Compound  Case  Functional  Remark  Result
N2 adsorbed on θ-CuAl2(001) with Al termination  -  detailed balance with unit sticking on rev-vdW-DF2  this method missed its lab check on binding energies; the surface itself rearranges  log10 of the desorption rate constant in s⁻¹ (200 °C) 12.2; log10 of the desorption rate constant in s⁻¹ (300 °C) 13.0; log10 of the desorption rate constant in s⁻¹ (400 °C) 13.5
strontium-doped ZrO2 in the polar Pca2_1 phase, Sr on 3.12% of cation sites with compensating V_O on 1.56% of O sites  (111) epitaxial film, biaxial strain of +1%, alloy modelled by one Zr31SrO63 SQS, spatially uniform switching via a tetragonal structure  DFT-LDA  the same calculation in r2SCAN+rVV10 missed its lab check; real films switch at far lower fields  intrinsic coercive field from the path's steepest slope (forward) 7.0 MV/cm; intrinsic coercive field from the path's steepest slope (backward) 6.0 MV/cm